DFT results

With transition-state theory on rev-vdW-DF2//r2SCAN+rVV10, we obtain for the reaction Si-H* + Al2Me6 → Si-Al2Me5* + CH4 (ligand exchange on a hydrogen-ended surface) on (2×1) dimer reconstruction of silicon (100) bearing one chemisorbed hydrogen atom on each dimer atom (slab area 1.18 nm² per cell) (remark: not checked against measurements) a log10(kf/s⁻¹) at 100 °C starting from the adsorbed pre-reaction complex of -8.0, a log10(kf/s⁻¹) at 200 °C starting from the adsorbed pre-reaction complex of -3.6, a log10(kf/s⁻¹) at 300 °C starting from the adsorbed pre-reaction complex of -0.8 and a log10(kf/s⁻¹) at 400 °C starting from the adsorbed pre-reaction complex of 1.2.